Simulation summary

B1 cadmium monoxide(0 0 1) surface, film thickness 7.1 Å | DFT-PBEsol | surface energy 0.68 J/m² [experiment: CdO (Fm-3m): mean surface energy 0.5 J/m² (rough surface enthalpy from heat of dissolution of powder, heat of solution calorimetry)]